crystal  space group  system  theory  remark  result
AlAs  F-43m  under a constant hydrostatic tension of 2 GPa, in tension along [111], other stresses relaxed, stress and strain counted from the hydrostatic state  r2SCAN meta-GGA  -  min. phonon freq. (15% tensile strain, small-supercell q-points, excl. Γ acoustic modes, imaginary if < 0) 2.75 THz
the product complex of the gas-phase ligand exchange ZnCl2 + Al(N(CH3)2)3 → Zn(N(CH3)2)Cl + Al(N(CH3)2)2Cl  -  singlet  PW6B95-D3(BJ)//ωB97X-D3(BJ)  not checked against measurements  enthalpy minus the summed enthalpies of the isolated reactants, all at 298 K -189.9 kJ/mol
CH3CH2I* dissociation into C2H5* + I* on the Rh(111) surface at an acac coverage of 1.9 nm⁻²  -  1.57 nm² cell, acac: acetylacetonate  optB88-vdW//rev-vdW-DF2  the same calculation in rev-vdW-DF2 missed its lab check on clean surfaces' barriers  barrier height from the adsorbed reactant to the transition state 0.46 eV; transition-state energy relative to the separately adsorbed products 1.87 eV
indium gallium oxide (amorphous, 3 In per 1 Ga)  -  O atom (bonded to 3 In and 1 Ga at 2.01 to 2.28 Å), defect-free, melt-quenched sample 5  HSE06 on r²SCAN geometries  such values missed their lab check; a learned potential made the glass  ¹⁷O quadrupole coupling constant (C_Q) 2.78 MHz
Sn replacing Zn near the interface of an amorphous Al2O3 layer on amorphous InGaZn4O7  -  0.3 Å into the amorphous Al2O3 from interface 2, at a site bonded to 3 O, Fermi level at the VBM of amorphous InGaZn4O7, against grey Sn and hcp Zn  HISS  one site in one model; a hybrid's energy for a metal is a doubtful reference; not checked against measurements  ΔEf, charge state +2 -4.12 eV; ΔEf, charge state +1 -1.44 eV; ΔEf, charge state 0 0.74 eV
Mo3 Si1  Pm-3n  iron substituting for molybdenum  r2SCAN meta-GGA  not checked against measurements  dissolution energy of Fe with elemental bulk Fe and Mo as reference states 1.07 eV
IrCl3 adsorbed on Si-terminated IrSi(011) (axes b < a < c) with 19.1 Ir per nm² adsorbed beforehand  -  1.57 nm² of surface per periodic cell  optB88-vdW//rev-vdW-DF2  the same calculation in rev-vdW-DF2 missed its lab check on clean surfaces; the surface itself rearranges; an adsorbed state may be short-lived; it may split as it lands  adsorption energy (negative values indicate binding) -5.99 eV
Be1 Se1  F-43m  pure shear stress on the (111) plane in the [1-10] direction  r2SCAN meta-GGA  -  energy increase ΔE relative to the unsheared crystal at 1.4% shear strain 0.5 meV/atom; energy increase ΔE relative to the unsheared crystal at 3.5% shear strain 3.1 meV/atom; energy increase ΔE relative to the unsheared crystal at 7% shear strain 12.4 meV/atom; energy increase ΔE relative to the unsheared crystal at 10.5% shear strain 27.4 meV/atom; energy increase ΔE relative to the unsheared crystal at 14% shear strain 48.0 meV/atom; energy increase ΔE relative to the unsheared crystal at 17.5% shear strain 73.4 meV/atom
aminated monoclinic HfO2(001), with 3.8 bridging NH2 and 3.8 bridging OH per nm², then modified (added HCl: 1.9 per nm²)  -  recoil ejection of HfCl from the surface, HfCl kicked as a unit along the outward surface normal, shared ligands included, bound by 6 Hf-O and 1 Cl-Hf bonds, Hf 3.18 Å below the topmost atom, 1.06 nm² supercell, T = 0 K  r²SCAN molecular dynamics  not checked against measurements; may be off, as the trajectory didn't conserve energy well; it passes close to another atom; the threshold for a recoil of one of its atoms alone could be quite different  threshold energy for recoil ejection of Hf in the form of HfCl(OH)3 24.5 eV
(CH3)3CN dissociation step Mo((CH3)3CN)2(N(CH3)2)2* → Mo((CH3)3CN)(N(CH3)2)2* + (CH3)3CN* on Mo(321), CH3 precoverage 5.4 nm⁻²  -  1.67 nm² of surface per periodic cell  optB88-vdW//rev-vdW-DF2  the same calculation in rev-vdW-DF2 missed its lab check on clean surfaces' barriers; the barrier may be far too high, as the path may not begin at the reactant's lowest pose; the layer rearranges into a higher form than its reference, and a lower one may exist; the search may have missed a lower arrangement of the layer; no saddle was found on the path; the clean surface's value is doubtful  E_max(covered) − E_max(clean) along the proposed path, each referenced to the gas 3.29 eV
indium gallium oxide (amorphous, 1 In per 1 Ga)  -  hydroxyl's H at interstitial H (charge +1)  r2SCAN meta-GGA  such values missed their lab check, which had only other elements; a learned potential made the glass; some sites include a lasting rearrangement of the glass  unsigned quadrupolar coupling C_Q of the ²H nucleus, average of 32 sites 0.222 MHz; minimum magnitude of the ²H quadrupolar coupling constant C_Q over 32 sites 0.055 MHz; max. absolute ²H QCC (C_Q, 32 sites) 0.297 MHz; 1σ variation over 32 sites in the unsigned ²H NMR quadrupolar coupling C_Q 0.057 MHz; ²H NQCC magnitude abs(C_Q), averaged over the 5 sites where its O is bonded to 2 In 0.252 MHz; ²H quadrupole coupling e²qQ/h (C_Q), average magnitude over the 9 sites with the H-bearing O bonded to 2 In and 1 Ga 0.210 MHz
C_Si + H near the SiO2/4H-SiC interface on the (11-20) face  -  site 0.9 Å into 4H-SiC from slab interface 1  r2SCAN meta-GGA  one site in one model; its depth differs with its charge; not checked against measurements  H binding energy at fixed charge state q = 0 (free-atom reference, positive = bound) 2.29 eV
(111) facet of Y2O3 in the bixbyite structure, hydroxylated to 3.1 bridging OH per nm²  -  C atom (in C2H6In; bonded to 3 H and In; C-In 2.18 Å) of the adsorbed product of the step O-H* + InMe3 → O-InMe2* + CH4, adsorbate coverage of 0.52 per nm²  HSE06 ΔSCF on r²SCAN+rVV10 geometries  its lab check passed, but had no case like this; the product may have lower forms  binding energy Eb of the carbon 1s level with respect to the vacuum level of the surface without adsorbates (calibrated to one measured line) 288.25 eV
monoclinic ZrO2  -  zinc substituting for zirconium, total spin moment of 0 μB in the 0 charge state and 1 μB in the -1 charge state  DD-r²SCAN  one charge is never the lowest (negative U); one vibration describes it poorly; from an extrapolated curve; such values missed their lab check  dimensionless Huang–Rhys coupling constant S for the defect relaxing in charge state 0 from its charge -1 geometry 47
quartz-type GeO2  -  defect pair of aluminum substituting for germanium and aluminum substituting for germanium, most stable geometry for each charge state  r2SCAN meta-GGA  the pair may not be bound; not checked against measurements  double acceptor level (2-/-) above Ev 2.22 eV; dε(-1/-2)/dP, referenced to the VBM -28 meV/GPa; linear pressure coefficient of E_CBM − ε(-1/-2) 69 meV/GPa
amorphous In-Ga-Zn oxide (In:Ga:Zn = 2:1:2)  -  Zn atom (bonded to 5 O; 2.84 Å from the defect) at an O vacancy (charge 0; the missing O was bonded to 2 Ga and 1 Zn; nearest metals Ga at 1.3 Å, Zn at 1.9 Å, Ga at 2.7 Å, Zn at 2.8 Å and In at 3.4 Å)  LAK on r²SCAN geometries  such values missed their lab check; a learned potential made the glass; includes a lasting rearrangement of the glass  ⁶⁷Zn quadrupolar coupling constant C_Q 23.8 MHz
1 ML H(fcc)/Ru(0001)  -  C atom (in C8H23N2Si; bonded to 2 H, N and C; C-N 1.46 Å, C-C 1.52 Å; one of 2 alike) of reacted SiH2(NEt2)2 (turned into C8H23N2Si (with H from the slab, on Ru)), adsorbate coverage of 0.63 per nm²  r²SCAN on r²SCAN+rVV10 geometries  other products may be lower  Bader charge on C in the ground state 0.39 e; peak-to-peak variation of the initial-state carbon 1s shift among like atoms 0.13 eV
magnesium and tungsten co-doped tetragonal-phase HfO2 (P42/nmc), at 6.25% and 6.25% of cation sites, respectively  -  zero external stress, random alloy modelled by one Hf28Mg2W2O64 SQS  HSE06 hybrid DFT  not checked against measurements; the tetragonal cell is distorted, and is tetragonal only on average  ⟨ε∞⟩ 4.38
ordinary-density a-SiO2 constructed with a bond-switching algorithm  -  reaction Si-O + HBr → Si-Br + H-O of one molecule with one Si-O bond, in the product state after cleavage of one typical Si–O bond (length 1.6 Å, Si–O–Si angle 147°, Si center bound to 4 O, departing O to 2 Si)  r²SCAN+rVV10  the glass is a bond-switching model; the attacked bond doesn't fully break  q_Bader(attacked Si) 3.21 e; Bader charge on the leaving O atom -1.53 e; net Bader charge on the reacting molecule's Br -0.66 e; partial charge (Bader) on the transferred H 0.68 e
polar orthorhombic (Pca21) HfO2 with Mg on 3.12% of the cation sites and Nb on 6.25% of the cation sites  -  stress-free, one quasi-random Hf29Nb2MgO64 cell, single domain, axis 1 the long one and 3 along the polarization as counted from fluorite  DFT-LDA  not checked against measurements  d33 piezoelectric coefficient -2.5 pm/V; d31 piezoelectric coefficient -1.8 pm/V; d32 piezoelectric coefficient -1.9 pm/V; d15 piezoelectric coefficient -1.9 pm/V; d24 piezoelectric coefficient 7.7 pm/V; thin-film piezoelectric coefficient d33,f along c, substrate-clamped -3.75 pm/V
*SiI3CH3 → *CH3 + *SiI3 on the Si-terminated (110) facet of Mo5Si3  -  -  harmonic transition-state theory on rev-vdW-DF2  this method missed its lab check on barriers; only an estimate, as no saddle converged  log10(k1/s⁻¹), forward step, T = 200 °C 7.8; log10(k1/s⁻¹), forward step, T = 300 °C 8.6; log10(k1/s⁻¹), forward step, T = 400 °C 9.1; log10(k_rev/s⁻¹) at 300 °C, per site at unit coverages -0.8; reactive sticking coefficient at 300 °C (log10) -1.8
gaseous B(allyl)Cl2  -  name: (allyl)dichloroborane  binary-encounter-Bethe (BEB) theory on G0W0 levels//ωB97X-D3(BJ)  not checked against measurements  electron-impact TICS at 12 eV 0.311 Å²; electron-impact TICS at 15 eV 1.99 Å²; electron-impact TICS at 20 eV 5.76 Å²; electron-impact TICS at 30 eV 11.2 Å²; electron-impact TICS at 50 eV 15.5 Å²; electron-impact TICS at 70 eV 16.3 Å²
bare rutile SnO2(110)  -  ordered monolayer of the sulfonic acid C18H38O3S (R-SO3H → RSO3* + H*, R = octadecyl, H* on a surface anion)  r²SCAN+rVV10 on rev-vdW-DF2 geometries  this kind of calculation missed its lab check; sensitive to the slab's thickness; at one density or more, not every molecule is bonded to the surface  most favourable monolayer density in terms of energy per molecule (of 2.33, 3.11 and 4.66) 2.33 molecules/nm²
zinc-blende ZnS  F-43m  interstitial P  r²SCAN with HSE06 band edges  a lower state may be missing; a further charge may be stable  max. stable charge state q 3 e; minimum stable charge q_min -1 e